First-principles data

compound, symmetry, case, theory, theoretical bandgap energy [eV]
Sn2Ge6SeS3Te4, Pm, -, HSE06, 0.49
tetragonal Ba₂As, I4/mmm, -, r²SCAN, 0.00
monoclinic Mo₃Ti₂S₅Se₅, Cm, -, r2SCAN+rVV10, 0.00
monoclinic Ag₂CdSiS₃Se(010) surface, Cm, 11.7 Å film, WC, 1.37
hexagonal Ca₂Zn₂SiGe(11-20) surface, P-6m2, 6.3 Å film, HSE06, 0.00
tetragonal Ti₂Pd₂In, P4/mbm, -, SOGGA, 0.00
In4SbTe3, I4/mmm, "(100) surface, 15.3 Å film", r²SCAN, 0.00
TiRu₃Al₂, -, "(010) thin film, about 13 Å thick ({110} on the underlying cubic axes)", HSE06, 0.00
rhombohedral La₂PtAl(11-20) surface, R3m, 9.1 Å film, HSE06, 0.00
tetragonal BaMg₂Si₂(100) surface, I4/mmm, 13.8 Å film, r²SCAN, 0.00
TaRh2Zn, I4/mmm, "(100) surface, 4.1 Å film", HSE06, 0.00
trigonal CdZn₂S₂Te(11-20) surface, P3m1, 6.1 Å film, HISS, 2.96